{"formula": "Sr8SbP4", "sg": "No. 12", "xc": "r2SCAN+rVV10", "average net Bader charge per Sr atom [e]": 1.35, "average net Bader charge per Sb atom [e]": -2.26, "average net Bader charge per P atom [e]": -2.13}